Within SevenNet-0 (machine-learned potential), CoPtNi2 (space group Pmmm) is found to have a lowest optical phonon at the zone centre (negative if imaginary) of 87.14 cm⁻¹.
Within PET-OMAD-S (machine-learned potential), the Nb-Pt-Al compound Nb6PtAl (space group No. 200) is found to have a lowest optical phonon at the zone centre (negative if imaginary) of 102.3 cm⁻¹.